Calculated properties

| formula | space group | method | computed Eg^dir [eV] |
|---|---|---|---|
| Cu2InBS4 | I-4 | hybrid DFT (HSE06) | 2.44 |
| MgSO4 | Cmcm | hybrid DFT (HSE06) | 7.87 |